Simulation summary

[RPBE] near-interface Ge dangling bond backed by three Ge, GeO₂ on Ge(001), 1.5 Å into the Ge from interface 2, total charge 0, reaction: Ge• + HCl → Ge-Cl + H (remark: one path at one site in one model; the released atom ends up bonded, not free; an end point may not be fully relaxed; not checked against measurements): EFS relative to neutral DB + HCl(g) = 1.96 eV
[HSE06] threefold-coordinated Si atom with one dangling bond and three C neighbours, near the interface between Al₂O₃ and 4H-SiC(0001), 0.8 Å into the 4H-SiC from interface 1, the Si face, (0001), of 4H-SiC against Al2O3, total charge 0, reaction: Si• + HCl → Si-Cl + H (remark: one path at one site in one model; the path dips below its end; not checked against measurements): EFS relative to neutral DB + HCl(g) = 0.50 eV